{"compound": "ScSbO4", "space_group": "Cmmm, orthorhombic", "method": "DFT-r2SCAN", "C11 [GPa]": 482, "C12 [GPa]": 15.9, "C13 [GPa]": 155, "C22 [GPa]": 326, "C23 [GPa]": 107, "C33 [GPa]": 427}
{"compound": "Ag9Ga2Sn", "space_group": "P4/mmm", "method": "DFT-r2SCAN", "C11 [GPa]": 110, "C12 [GPa]": 90.0, "C13 [GPa]": 84.0, "C33 [GPa]": 110, "C44 [GPa]": 33.5, "C66 [GPa]": 38.9}
{"compound": "HfCu2Sr2Se5", "space_group": "C2/m, monoclinic", "method": "DFT-r2SCAN", "C11 [GPa]": 80.1, "C12 [GPa]": 35.2, "C13 [GPa]": 41.5, "C22 [GPa]": 123, "C23 [GPa]": 25.8, "C33 [GPa]": 69.1}
{"compound": "Zr5HfN4", "space_group": "C2/m, monoclinic", "method": "DFT-r2SCAN", "C46 [GPa]": 5.2}
{"compound": "AlNb4C2As", "space_group": "P-6m2, hexagonal", "method": "DFT-r2SCAN", "C11 [GPa]": 327, "C12 [GPa]": 89.8, "C13 [GPa]": 148, "C33 [GPa]": 302, "C44 [GPa]": 160}
{"compound": "AuNi6Cr", "space_group": "P4/mmm, tetragonal", "method": "DFT-r2SCAN", "C11 [GPa]": 267, "C12 [GPa]": 161, "C13 [GPa]": 148, "C33 [GPa]": 259, "C44 [GPa]": 115, "C66 [GPa]": 134}
{"compound": "EuBr3·6H2O", "space_group": "P2/c, monoclinic", "method": "r2SCAN+rVV10", "C11 [GPa]": 36.0, "C12 [GPa]": 17.4, "C13 [GPa]": 17.5, "C22 [GPa]": 32.1, "C23 [GPa]": 9.6, "C33 [GPa]": 38.7}
{"compound": "pyrochlore V2Y2O7", "method": "r2SCAN+U", "C11 [GPa]": 367, "C12 [GPa]": 133, "C44 [GPa]": 85.8}
{"compound": "Mg3B2O6", "space_group": "Pnnm, orthorhombic", "method": "DFT-r2SCAN", "C44 [GPa]": 60.6, "C55 [GPa]": 93.4, "C66 [GPa]": 75.6}
{"compound": "CuRhCoHf", "space_group": "Pmmm, orthorhombic", "method": "DFT-r2SCAN", "C11 [GPa]": 247, "C12 [GPa]": 147, "C13 [GPa]": 160, "C22 [GPa]": 266, "C23 [GPa]": 122, "C33 [GPa]": 305}
{"compound": "Ni2CoTi3P6O24", "space_group": "P1, triclinic", "method": "r2SCAN+U", "C45 [GPa]": -2.7, "C46 [GPa]": 0.2, "C56 [GPa]": 2.1}
{"compound": "KCN", "space_group": "Cc, monoclinic", "method": "DFT-r2SCAN", "C44 [GPa]": 15.4, "C55 [GPa]": 4.9, "C66 [GPa]": 2.3, "C15 [GPa]": -1.1, "C25 [GPa]": 3.5, "C35 [GPa]": 2.8}